B solute atom in the Σ7 (321)/[-111] symmetric tilt GB in face-centred cubic Ir, on an Ir site at a distance of 0.6 Å from the grain boundary plane, 1 solute atom per 0.83 nm² of boundary by r2SCAN meta-GGA (remark: this method missed its lab check; the solute relaxes over 1 Å off that site) → segregation energy relative to an interstitial site in bulk Ir (negative = favorable segregation) -0.41 eV
carbon at the coincidence-lattice interface of iridium (111) with the nitrogen-terminated (111) face of TiN, 1.02 nm² of interface per solute atom, surface cell ratio 16:13, relative rotation 13.9°, residual TiN strain 0.8% / 0.8% by r2SCAN meta-GGA (remark: not checked against measurements; an idealized interface, with no sites tried inside the TiN) → segregation energy at the most stable site, relative to an interstitial site in bulk Ir (negative = favorable segregation) -1.54 eV